| crystal | space group | case | theory | remark | result |
|---|---|---|---|---|---|
| HfZrCu3 | Cmcm | (001) face, 8.4 Å thick film | hybrid DFT (HSE06) | doubtful: it includes the strain energy of another functional's geometry | surface energy 1.8 J/m2 |
| RhSb | Pnma | (001) face, 9.5 Å thick film | vdW-DF3-opt1 | - | work function 4.8 eV |
| MgZn5O6 | P-4m2 | neutral oxygen self-interstitial, relative to the pure elements, supercell of 48 atoms | vdW-DF2 | doubtful: it includes the strain energy of another functional's geometry | formation energy 2.4 eV |
| FePd5 | Cmmm | (010) face, 22.9 Å thick film | SOGGA | - | density of states within about 0.2 eV of the Fermi level 0.950 states/eV per atom; spin polarisation near the Fermi level -31.04 %; largest spin moment on one atom 3.296 μB |
| Zr8N2O | C2/m | (010) surface, 7.6 Å film | DFT (PBEsol) | - | work function 3.0 eV |
| BaPb2C2O6F2 | R-3m | lead-site indium, substituted fraction x = 1/8 | HSE06+D3(BJ) | - | calculated widest gap near the Fermi level 1.986 eV; calculated gap between filled and empty levels 1.721 eV; net spin moment of the cell 1 μB |
| YNbSn | P4/nmm | (100) face, 4.2 Å thick film | hybrid DFT (HSE06) | doubtful | density of states within about 0.2 eV of the Fermi level 0.966 states/eV per atom |
| YNi5B2 | Immm | yttrium-site hafnium, substituted fraction x = 1/4 | DFT-LDA | doubtful: it includes the strain energy of another functional's geometry | substitution energy 0.0 eV |
| La3Pd4Ge4 | C2/m | Bi substituting for Ge (5-fold site), 1 in 12 | SCAN+rVV10 | - | density of states within about 0.4 eV of the Fermi level 0.609 states/eV per atom |
| HfNbO4 | P-42_1m | - | hybrid DFT (HSE06) | doubtful: the run may have ended in a false, metastable or unconverged electronic or spin state | density of states within about 0.4 eV of the Fermi level 0.301 states/eV per atom |
| Sc3Rh | Pnma | - | DFT (PBEsol) | - | lowest optical phonon at the zone centre (negative if imaginary) -30.67 cm⁻¹ |
| NbRhSi | Pnma | rhodium-site cobalt, substituted fraction x = 1/8 | DFT (PBEsol) | - | substitution energy 0.5 eV |
| Ba2Cu3O4Br2 | Fmmm | - | vdW-DF-C09 | - | density of states within about 0.4 eV of the Fermi level 0.289 states/eV per atom; largest spin moment on one atom 0.001 μB |
| La6InSn2 | P-62m | (10-10) face, 22.6 Å thick film | hybrid DFT (HSE06) | - | calculated band gap 0.0 eV |
| Rh2CoCu2Al5 | Amm2 | (010) face, 6.3 Å thick film | hybrid DFT (HSE06) | doubtful | work function 4.7 eV |
| Cs2NaScH6 | Fm-3m | (110) face, 9.4 Å thick film | DFT (r2SCAN) | - | surface energy 0.3 J/m2 |
| FeCo2PdNi4 | Pmmm | - | DFT (PBEsol) | - | lattice constant a 3.524 Å; lattice constant b 3.589 Å; lattice constant c 7.004 Å; density 9.653 g/cm³; mean distance to the nearest neighbour 2.455 Å; mean distance from Fe to its 12 nearest neighbours 2.470 Å |
| ordered Ga0.5Al0.5As0.5Sb0.5 | P3m1 | neutral aluminum vacancy (next to 3 As and 1 Sb), relative to the pure elements, supercell of 36 atoms | DFT-LDA | doubtful: it includes the strain energy of another functional's geometry | formation energy 3.5 eV |
| VAu | P4/nmm | - | hybrid DFT (HSE06) | - | density of states within about 0.4 eV of the Fermi level 0.707 states/eV per atom |
| Mg3In2Ge3N8 | P-4 | magnesium-site zinc (site 1 of 2), substituted fraction x = 1/6 | r2SCAN+D3(BJ)-ATM | - | substitution energy 1.6 eV |
| CsLaIn2Br6 | R3 | neutral bromine vacancy (2-fold site), relative to the pure elements, supercell of 30 atoms | hybrid DFT (HSE06) | doubtful: it includes the strain energy of another functional's geometry | formation energy 3.3 eV |
| Pb2SnS2Te | P3m1 | neutral Te-on-Pb antisite (site 2 of 4), 36-atom cell | hybrid DFT (HSE06) | - | mean outward shift of the defect site's first shell of neighbours -0.007 Å; largest shift of a host atom 0.516 Å |
| MnIr2Co | P4/mmm | manganese-site vanadium, substituted fraction x = 1/8 | DFT (r2SCAN) | doubtful: the cells may be in different spin or electronic states, so their differences needn't come from the stated change | substitution energy -0.4 eV |
| ordered Cd0.25Zn0.75Se0.5Te0.5 | Pmm2 | neutral zinc vacancy (next to 4 Te), 32-atom supercell | hybrid DFT (HSE06) | - | calculated widest gap near the Fermi level 1.572 eV; calculated gap between filled and empty levels 0.000 eV |